Computed values

r2SCAN+U predicts that Fe8La4Ca3Ba9O30 in P1 has an enthalpy of formation of -2.8 eV atom⁻¹.
r2SCAN+rVV10 predicts that tetradymite (Bi2Te2S) has a magnetic moment per atom of 0.0 μ_B/atom.
r²SCAN predicts that In2GeSe in I-42d has a ρ_calc of 5.34 g/cm^3, an energy relative to the most stable decomposition products of 0 meV atom⁻¹ and an atomization energy per atom of 3.14 eV atom⁻¹.
Boltzmann equation in r2SCAN gives ZnSrPF in P4/nmm a wave-like tunneling fraction of the lattice thermal conductivity at 300 K from the Boltzmann transport equation with r2SCAN of 3.00 %, a ratio of κ_L in the most conductive direction to that in the least conductive at 300 K (Boltzmann transport, r²SCAN) of 1.51, a smallest principal value of the lattice thermal conductivity tensor at 300 K from the Boltzmann transport equation with r²SCAN of 4.47 W/(m K), a r2SCAN Boltzmann-equation mean phonon linewidth relative to frequency at 300 K of 2.10 %, an average lattice thermal conductivity at 300 K from the Boltzmann transport equation with r2SCAN of 6.00 W/(m K) and an isotropically averaged lattice contribution to the thermal conductivity for a crystallite size of 20 nm at 300 K (DFT, r2SCAN) of 2.62 W/(m K).
r²SCAN gives BeCd3Te4 in I-42m (temperature: 300) a r2SCAN Boltzmann-transport lattice thermal conductivity κ_l along the best-conducting direction at 300 K of 4.61 W/(m K), a directionally averaged lattice thermal conductivity κ_l at 300 K for a monoisotopic composition (Peierls–Boltzmann equation, r2SCAN) of 4.45 W/(m K), a four-phonon (4ph) share of scattering among the phonons responsible for heat transport at 300 K from the Peierls–Boltzmann equation in r2SCAN of 19.6 %, a phonon MFP at 50% of cumulative κ_L at 300 K from the Boltzmann transport equation with r2SCAN of 106.0 nm, a κ_lat along the a axis at 300 K from the phonon Boltzmann equation in r2SCAN of 4.61 W/(m K) and a r2SCAN lattice thermal conductivity κ_L in the b direction at 300 K from the phonon Boltzmann equation of 4.61 W/(m K).
r²SCAN gives Ga3RhY4 in Pmm2 a calculated electronic band gap of 0.0 eV.
r²SCAN predicts that Al2Cu3La in Cmmm has a bulk modulus B_0 of 102 GPa.
r²SCAN gives Lu2Te3 in Fddd a κ_lat along the a axis at 300 K from the phonon Boltzmann equation in r2SCAN of 2.20 W/(m K), a r2SCAN lattice thermal conductivity κ_L in the b direction at 300 K from the phonon Boltzmann equation of 2.52 W/(m K), a κ_ph ∥ c (300 K, BTE, r2SCAN) of 2.26 W/(m K), a phonon MFP at 50% of cumulative κ_L at 300 K from the Boltzmann transport equation with r2SCAN of 77.9 nm, a directionally averaged lattice thermal conductivity κ_l at 300 K for a monoisotopic composition (Peierls–Boltzmann equation, r2SCAN) of 2.34 W/(m K) and a four-phonon (4ph) share of scattering among the phonons responsible for heat transport at 300 K from the Peierls–Boltzmann equation in r2SCAN of 5.4 %.
r²SCAN predicts that AlB2 in P6/mmm has a 250 nm reflectivity contrast between light polarizations of 39 points.
r2SCAN+U gives Cu2PO4F in C2/c a ρ_calc of 4.65 g/cm^3 and an energy relative to the most stable decomposition products of -12 meV atom⁻¹.
r2SCAN+U gives a (221)-oriented MoGd2O6 surface in C2/c a γ_surf of 0.9 J/m^2.
r²SCAN predicts that NiMoTi3 in R3m has a bulk modulus B_0 of 156 GPa.
r²SCAN predicts that Ga2Mg3S6 in R-3m has an average volume per atom of 20 Å3/atom.
r²SCAN gives the (111) surface of L12 ScIr3 in Pm-3m a γ_surf of 2.2 J/m^2.
PBEsol predicts that AcPd2Ge2 in C2/c has an enthalpy of formation of -0.8 eV atom⁻¹.
r²SCAN gives 3R-CaGe2 in R-3m a smallest principal value of the phonon-limited resistivity tensor at 300 K of 36.52 μΩ·cm.
r2SCAN+rVV10 gives In4HgP4S in R3m a calculated Kane energy at the minimum direct band gap of 6.04 eV.
r2SCAN+rVV10 predicts that ThSn2 in Cmcm has a redness minus yellowness (a* − b*) of -2.0.
derived from AMSET without the carriers' screening of phonons (r2SCAN's bands fitted to HSE06's, with spin-orbit coupling), and from the phonons' Boltzmann equation (r2SCAN) gives barium orthoarsenate in R-3m a peak n-type ZT at 900 K with the lattice thermal conductivity scaled from 300 K of 0.193.
r2SCAN+U gives MgFeSi2O6 in C2/c a magnetic moment per atom of 0.0 μ_B/atom.
phonons alone in r2SCAN, at 300 K gives ZnSr2GeSi2 in Pmm2 an electron λ_mfp (300 K, r2SCAN) of 5.0 nm.
r²SCAN predicts that BaMg9Cd2 in I41/amd has an enthalpy of formation of -0.1 eV atom⁻¹.
HSE06 with spin-orbit coupling predicts that KSbS2 in C2/c has an offset of the lowest direct bandgap above the fundamental bandgap (HSE06 hybrid functional with spin–orbit interaction) of 0.00 eV and a HSE06 energy gap without minus with spin-orbit interaction of 0.07 eV.
r²SCAN predicts that Ga4ZnCa in P6/mmm has an enthalpy of formation of -0.2 eV atom⁻¹.